DFT results

1. bare (010) surface of β-Ga2O3 in a reconstructed form, recoil ejection of Ga from the surface, initial kinetic energy 20.55 eV on the Ga atom 0.29 Å beneath the highest atom (Ga-O bonds to the surface: 4), velocity 50° from the outward normal at a random open azimuth, 1.37 nm² cell, 0 K, one trajectory: r2SCAN molecular dynamics kinetic energy of the gallium atom's motion normal to the surface at 11.1 fs into the trajectory 7.42 eV, kinetic energy of the gallium atom's motion normal to the surface at 23.45 fs into the trajectory 6.01 eV, kinetic energy of the gallium atom's motion normal to the surface at 35.25 fs into the trajectory 5.05 eV, kinetic energy of the gallium atom's motion normal to the surface at 49.18 fs into the trajectory 4.30 eV, kinetic energy of the gallium atom's motion normal to the surface at 65.44 fs into the trajectory 3.62 eV, kinetic energy of the gallium atom's motion normal to the surface at 80.62 fs into the trajectory 3.13 eV